Computed values

PET-MAD-S 1.6 (machine-learned potential) gives a neutral N-site vacancy (V_N) (site 3 of 5) in triclinic WNb6C2N5 in P1 (28-atom cell, from the pure elements) a ΔE_f of 3.6 eV.
HSE06+D3(BJ) gives a neutral S antisite on the Se site (S_Se) in orthorhombic Mo3TiS6Se2 in Pmm2 (24-atom cell, from the pure elements) (remark: doubtful: it includes the strain energy of another functional's geometry) a ΔE_f of -0.4 eV.